Compound	Symmetry	Method	Remark	Result
LiSc2Br6	C2/c	r²SCAN+rVV10	-	electron effective mass along [001] 1.5 m_e; electron effective mass m* parallel to the reciprocal axis a* 3.8 m_e; effective electron mass in the b direction 4.9 m_e
TiVFe	Cmcm	r²SCAN	-	average volume per atom 13.4 Å^3/atom
BaVWO6	C2	r²SCAN+U	-	effective electron mass in the b direction 3.7 m_e; electron effective mass along the a axis 4.4 m_e
La2Ir5Ge4	Fmmm	r²SCAN	-	lightness (L*) 75; a* coordinate in CIELAB color space 1; colour coordinate b* 6; C* (CIELAB color) 6
BOS	P1	r²SCAN+rVV10 shifted to the HSE06 gap	-	refractive index at 39° from [001] at a wavelength of 589 nm 1.72; refractive index at 51° from [001] at a wavelength of 589 nm 2.01; refractive index na at 589 nm 2.57
BaNb4O5F	P4/mmm	r²SCAN	-	400–700 nm absorption cross section per volume of a sphere in water in the small-particle limit 19 μm²/μm³; 700–1350 nm absorption cross section per volume of a sphere in water in the small-particle limit 6.4 μm²/μm³
barium zinc pyrophosphate (BaZnP2O7)	P-1	r²SCAN	-	mean atoms-in-molecules (AIM) basin volume for Ba 23.6 Å3; mean atoms-in-molecules (AIM) basin volume for Zn 10.1 Å3; mean atoms-in-molecules (AIM) basin volume for P 2.8 Å3; mean atoms-in-molecules (AIM) basin volume for O 15.0 Å3
C14H34N4O4	P-1	r²SCAN+rVV10	-	minimum hydrogen–oxygen bond distance d_min 0.98 angstrom; minimum hydrogen–nitrogen bond distance d_min 1.01 angstrom; minimum carbon–hydrogen bond distance d_min 1.09 angstrom; minimum carbon–oxygen bond distance d_min 1.27 angstrom
ZnMnO3	Pnma	r²SCAN+U shifted to the HSE06 gap	-	RI (long-wavelength limit) 2.30; ε_inf 5.29; refractive index n (λ = 589 nm) 2.43; long-wavelength Δn 0.159; optical birefringence at 589 nm 0.214; Abbe number Vd 12
CsYFeS3	P21/m	r²SCAN+rVV10	-	minimum iron–sulfur bond distance d_min 2.29 angstrom; minimum yttrium–sulfur bond distance d_min 2.69 angstrom; minimum cesium–sulfur bond distance d_min 3.46 angstrom
molybdenum diphosphide (MoP2)	Cmc2_1	r²SCAN	metallic, and in good metals electrons carry most of the heat	electronic part of the thermal conductivity at 300 K derived from the electrical resistivity via the W–F law 18 W/mK; bulk-to-shear modulus ratio 1.35; longitudinal sound velocity vL 7.81 km/s; S-wave velocity VS 4.77 km/s; Debye sound velocity vD 5.27 km/s; θD 640 K; minimum lattice contribution to the thermal conductivity 1.6 W/mK
Cd2Zn2TeSe3	C2	GW (G0W0 from r²SCAN)	-	theoretical Eg^dir 1.99 eV; VBM quasiparticle weight Z 0.78; quasiparticle renormalization factor Z at the CBM 0.81; theoretical electronic band gap Eg with SOC included 1.84 eV; theoretical SOC-corrected minimum direct gap 1.84 eV
Ca2IrZn	Amm2	r²SCAN	-	stiffness coefficient c44 28.8 GPa; stiffness coefficient c55 24.7 GPa; stiffness coefficient c66 29.2 GPa
ZnAlAsSe	R3m	r²SCAN	-	bulk-to-shear modulus ratio 1.86; longitudinal sound velocity vL 5.17 km/s; S-wave velocity VS 2.89 km/s; Debye sound velocity vD 3.22 km/s; θD 338 K; minimum lattice contribution to the thermal conductivity 0.76 W/mK
Fr2PdBr5	P4/mmm	r²SCAN+rVV10	-	average volume per atom 37.9 Å^3/atom
Sr6Ge2ON	Fm-3m	r²SCAN+rVV10	-	bulk modulus K 51 GPa